{"formula": "orthorhombic ZnSiN2", "sg": "Pna21", "xc": "DFT-r2SCAN", "volume [Å³ per atom]": 10}
{"formula": "orthorhombic RbNa₂CuO₂", "sg": "Pnnm, orthorhombic", "xc": "DFT-r2SCAN", "volume [Å³ per atom]": 18}